DFT results

CdI4V (C2/m, monoclinic), isolated sheet, 1L / rVV10 / highest spin magnetic moment among all atomic sites: 2.714 Bohr magnetons
GeMg5O8Zn (Immm, orthorhombic) / r²SCAN / E_form: -2.57 eV atom⁻¹
CaRhN (P42/mmc), neutral Rh vacancy, 24-atom cell, from the pure elements / r²SCAN+SOC / formation enthalpy: 2.08 eV
LaO9Sc3Y2 (P1, triclinic), substitutional calcium on the yttrium site (CaY) (site 1 of 2), site fraction 1/4 / HSE06 (remark: doubtful: it includes the strain energy of another functional's geometry) / substitutional energy: 4.09 eV
AlPb2Ti5 (101) surface (I4/mcm, tetragonal), 4.6 Å thick layer / HSE06 / work function φ: 3.98 eV
HfRhNi4 (F-43m), Ag substituting for Rh, 1 in 4 / GGA-PBEsol / a: 6.669 angstrom / average nearest-neighbor distance at the 16-coordinate dopant site: 2.817 angstrom / change in cell volume per atom: 0.919 %
CoMnO4 (C2/m, monoclinic), isolated sheet, 1L / r²SCAN+D3(BJ) / computed electronic band gap: 0.43 eV
Na4AlGaF10 (C2/m) / HSE06 / formation energy referenced to the Immm phases of Na2AlF5 and Na2GaF5: 0.553 meV/atom